Simulation summary

We ran vdW-DF2 on KCoCl3 (P63/mmc) (remark: doubtful: it includes the strain energy of another functional's geometry) and found that its ΔEf is -1.49 eV per atom.
We ran evGW0@r2SCAN on neutral Mo on the Se site (MoSe) (site 4 of 4) in Mo4SSe4Te3 (Cm, no. 8) (simulation box of 24 atoms) and found that its theoretical widest DOS gap near the Fermi level EF is 0.500 eV and its theoretical HOMO-LUMO gap is 0.500 eV.
When a neutral Al vacancy (site 2 of 2) in Sc5Al3 (P4/mmm) (32-atom cell) is calculated with DFT-r2SCAN, the average outward movement of the atoms coordinating the defect site is -0.028 Å and the displacement d_max of the most displaced host atom is 0.084 Å.
We ran DFT-r2SCAN on a (11-20)-oriented surface of Al4CuNi2 (R-3m, no. 166) (8.1 Å thick film) and found that its density of states within about 0.2 eV of the Fermi energy is 0.450 states/eV per atom.
We ran DFT-HSE06 on a (11-20)-oriented surface of BiInAu (P6_3mc, no. 186) (4.5 Å thick film) (remark: doubtful: it includes the strain energy of another functional's geometry) and found that its surface energy per unit area is 0.49 J/m^2.
When a Cu-on-Ga substitution (CuGa) in cubic gallium antimonide (1 of 16 replaced) is calculated with PET-MAD-S 1.6 (machine-learned potential), the energy of substitution is 1.06 eV.
When an As-on-Sb substitution (AsSb) (site 1 of 3) in SbTe (P-3m1, no. 164) (1 of 24 replaced) is calculated with TM (remark: doubtful: it includes the strain energy of another functional's geometry), the energy of substitution is 0.38 eV.
We ran DFT-HSE06 on a (110)-oriented surface of CoCaNaH6 (F-43m, no. 216) (9.8 Å thick film) and found that its ionization potential (IP) is 6.45 eV.
We ran optB88-vdW on the (001) surface of Sc2SbSe (Pnma) (13.4 Å film) and found that its density of states within about 0.2 eV of the Fermi energy is 0.884 states/eV per atom.
We ran DFT (LDA) on a (11-20)-oriented surface of CuAuBa2 (R3m, no. 160) (4.5 Å thick film) and found that its surface energy per unit area is 0.86 J/m^2.
We ran MACE-MPA-0 (machine-learned potential) on a N-on-O substitution (NO) (next to 4 Nd) in Nd2Ru2O7 (neodymium ruthenate) (I4_1/amd, no. 141) (1 of 28 replaced) and found that its energy of substitution is 4.77 eV.
We ran DFT-PBEsol on a (100)-oriented surface of Ga3Co7 (C2/m, no. 12) (11.3 Å thick film) and found that its average nearest-neighbor distance is 2.388 Å, its geometric slab thickness excluding atomic radii is 10.04 Å and its min. internuclear distance is 2.361 Å.
When a (10-10)-oriented surface of 2H-copper aluminum oxide (P6_3/mmc, no. 194) (7.4 Å thick film) is calculated with r2SCAN+D3(BJ), the CBM depth below vacuum is 3.08 eV.
We ran DFT-HSE06 on a (110)-oriented surface of Al4NiPtIr2 (P4mm, no. 99) (6.2 Å thick film) and found that its theoretical band-gap energy is 0.00 eV.
We ran DFT-PBEsol on a neutral Zr vacancy (site 3 of 3) in Zr5C4N (C2/m) (30-atom cell) (remark: doubtful: it relaxed to a cell whose proportions differ from the given one's by over 8%) and found that its density of states within about 0.4 eV of the Fermi energy is 0.299 states/eV per atom.
We ran DFT-PBEsol on a Fe-on-Ir substitution (FeIr) in IrTi3O (I4/mcm, no. 140) (1 of 8 replaced) and found that its energy of substitution is 1.47 eV.